GaN(10-10):NH2,H (one NH2 per top Ga, one H per top N) + 4.1 HCl nm⁻², removal of one surface atom as GaCl3(g), A = 0.99 nm² per surface cell by RPBE//r2SCAN+rVV10 (remark: not checked against measurements; an upper bound) → ΔE_removal at the most favorable site found, with any ligands drawn from the surface 2.11 eV
Ge(111), with one H on each top Ge atom, after adsorbing 2.4 HCl per nm², removal of one surface atom as GeCl2(g), 1.25 nm² cell by rev-vdW-DF2//r2SCAN+rVV10 (remark: not checked against measurements; a rebuilt layer, which a real surface needn't reach; an upper bound) → ΔE_removal at the most favorable site found, with any ligands drawn from the surface 2.39 eV
reorganized amorphous Al2O3 surface with OH termination after HF adsorption to a coverage of 1.8 nm⁻², removal of one surface atom as H2O(g), A = 1.11 nm² per surface cell by r2SCAN+rVV10 (remark: not checked against measurements; a rebuilt layer, which a real surface needn't reach; an upper bound; one patch of a glass that a learned potential made) → ΔE_removal at the most favorable site found, with any ligands drawn from the surface 1.20 eV